Computed values

- TiMoSe4 (Cm), 2D sheet, 4-layer stack: r²SCAN+D3(BJ)-ATM electronic DOS in a window of about ±0.2 eV centered on the Fermi energy 0.532 states/eV per atom
- RuRhNi2 (I-4m2), (100) surface, 7.2 Å film: r²SCAN+rVV10 vacuum work function 5.12 eV